First-principles data

Compound  Symmetry  Functional  E_above_hull [meV/atom]  Atomisation energy per atom [eV atom⁻¹]  Mass density [g/cm³]
Ba3NbP3O  Pnma  r²SCAN+rVV10  0.0  5.05  4.24